Simulation summary

near-interface W vacancy in the amorphous HfO2/monolayer WS2 stack, 3.1 Å into the monolayer WS2 from interface 2, at a site bonded to 6 S, Fermi level at the VBM of monolayer WS2, against bcc W by HISS (remark: one site in one model; not converged with the cell's size; a broken-symmetry spin state; a hybrid's energy for a metal is a doubtful reference; not checked against measurements) => formation energy of the defect with charge q = +4 6.25 eV
In-Ga-O in the amorphous phase (In:Ga at. ratio 1:2), Ga atom (bonded to 4 O; 2.49 Å from the defect) at interstitial H (charge -1; as H on metal; nearest metals In at 1.8 Å, Ga at 2.3 Å, Ga at 2.5 Å, In at 3.0 Å and In at 3.1 Å) by r2SCAN (remark: such values missed their lab check; a learned potential made the glass; usually not the lowest form at this charge) => ⁷¹Ga C_Q 19.7 MHz, quadrupolar asymmetry parameter ηQ 0.88
Ga-Zn-O in the amorphous phase (Ga:Zn at. ratio 2:1), O atom (neighbours Ga at 1.90 Å (which has 4 O), Ga at 1.90 Å (4 O), Ga at 1.95 Å (4 O); 2.37 Å from the defect) at an O vacancy (charge +2; the missing O was bonded to 2 Ga and 2 Zn; nearest metals Ga at 2.2 Å, Zn at 2.4 Å, Ga at 2.4 Å, Zn at 2.7 Å and Zn at 2.8 Å) by HSE06 ΔSCF on r2SCAN geometries (remark: not checked against measurements; a learned potential made the glass; without the cell's charged background, about 0.2 eV higher per unit of positive charge) => O 1s core-level shift (CLS) from the mean O binding energy in the pristine film 0.63 eV
clean Pt(111), ordered monolayer of the phosphonic acid C12H27O3P (R-PO(OH)2 → RPO3* + H2, R = dodecyl), areal density 3.75 nm⁻², 1-molecule supercell by rev-vdW-DF2 => number of gauche defects in the tails 0 per cell, average number of bonds to the surface 3 per molecule, avg. bond length, adsorbate O to substrate Pt 2.08 Å
solid Nd(C12H22NO2)3 (C12H22NO2 has SMILES CCC(C=C([O-])C(C)(C)C)=NCCOC), molecular solid crystallizing in P-1, primitive cell containing 2 formula units by rev-vdW-DF2 (remark: this method missed its lab check on differences between like compounds; melting and decomposition are ignored; this method overstates metal-organics' vapor pressures, on average over tenfold; this functional's sublimation energies depend on the pseudopotentials) => log10(p_vap/Pa) at 25 °C -12.6, log10(p_vap/Pa) at 225 °C 0.3, log10(p_vap/Pa) at 275 °C 2.0, log10(p_vap/Pa) at 325 °C 3.5, equilibrium sublimation temperature at p = 1 Torr 551 K
BAs (F-43m) with Ge on 1.56% of the B sites (5.7×10²⁰ cm⁻³), periodic array of neutral dopants, at the undoped r2SCAN lattice, no spin-orbit coupling by TASK on r2SCAN geometries (remark: the same calculation in HSE06 missed its lab check) => calculated change in Eg on adding as many electrons to the undoped host in jellium -0.010 eV, optical effective mass of the undoped host with the same number of electrons added in a jellium background 0.312 m₀, unscreened ωp of the jellium-compensated pristine host at equal electron concentration 1.59 eV
tetragonal SrTiO3(001) with SrO termination, initially bare, after uptake of 5.0 HCl/nm², reaction HCl(g) → HCl(surface, split or whole), A = 1.21 nm² per surface cell by RPBE//r2SCAN+rVV10 (remark: not checked against measurements; a rebuilt layer, which a real surface needn't reach) => avg. reaction energy, zero to current coverage -1.77 eV, average ΔE of reaction over the coverage range from 2.5 per nm² to the present coverage -1.56 eV
atomic F adsorbed on Al/Cu-terminated θ-CuAl2(101) by rev-vdW-DF2 => closest F(ads)–Al(surf) contact 1.70 Å